We ran ωB97M-V/SMD//B3LYP-D4 on the second transition state in the aqueous cleavage of the Ge-Ge bond of Ge(SiH3)2(OH)-GeH3 (a cluster model of SiGe) by HF2⁻ (3 further explicit waters, etchant at 1 mol/L, direct path with no adduct; at this point: H transfer) and found that its intrinsic atomic orbital charge on the central Ge is 0.89 e and its intrinsic atomic orbital charge on the leaving Ge is -0.16 e.